Ta3Ge4Si2 (C222) (uniaxial strain ε = +2% along [001]) was studied in LAK, where its mean density of states in a window of roughly ±0.2 eV centred on E_F equals 0.363 states/eV per atom. AlB2N3 (C2/m) was studied in r2SCAN+rVV10, where its cell volume per atom equals 10.3 Å^3/atom. Within PET-MAD-S 1.6 (machine-learned potential), Ta2Zr3CN4 (I4/mmm) (remark: without LO-TO splitting) is found to have a highest Γ-point phonon frequency of 573 cm^-1. Within HSE06, SrO2 (I4/mmm) is found to have a calculated electronic band gap of 4.67 eV. WHfS4 (P-6m2) was studied in HSE06, where its calculated electronic band gap equals 0.00 eV. Within PBEsol, Ga6PAs2Sb3 (P3m1) is found to have a c44 of 31.83 GPa, a Poisson's ratio (Hill) of 0.249, a calculated Vickers hardness (empirical relation) of 5.473 GPa, a polycrystalline longitudinal sound velocity of 4.518 km/s, a S-wave velocity of the polycrystalline material of 2.612 km/s and a Debye temperature from elastic constants of 294.8 K. Li4ZrTiSi2O10 (P4mm) (+2.4% biaxial strain in the (001) plane) was studied in PBEsol, where its cell volume per atom equals 10.7 Å^3/atom. Within SevenNet-0 (machine-learned potential), Be2MnScSi2 (P-3m1) (at 4 GPa) (remark: doubtful: it relaxed to a cell whose proportions differ from the given one's by over 8%) is found to have a cell volume per atom of 11.8 Å^3/atom. Within PBEsol, BST50 (BaSrTi2O6) (P4/mmm) (under biaxial strain of +3.6% in the (110) plane) is found to have an effective mass of electrons of 0.59 mₑ. Pb2GeTe3 (P3m1) was studied in SevenNet-0 (machine-learned potential) (remark: doubtful), where its ΔH_f equals -0.31 eV per atom. Within r²SCAN, WReO6 (P4/mmm) is found to have a mean density of states in a window of roughly ±0.2 eV centred on E_F of 0.164 states/eV per atom. Within PET-OMat-S (machine-learned potential), Pt2Co2SiTi3 (Pm) is found to have a cell volume per atom of 14.3 Å^3/atom. Within PBEsol, RuIr3Sn4 (R3) is found to have a cell volume per atom of 17.1 Å^3/atom. Co4InBi (P-6m2) was studied in PET-OMat-S (machine-learned potential), where its cell volume per atom equals 14.6 Å^3/atom. Within PBEsol, SnGeSi2O8 (C2) is found to have a calculated minimum vertical band gap of 3.369 eV. cubic antiperovskite Na3OCl was studied in PBEsol, where its calculated minimum vertical band gap equals 2.070 eV.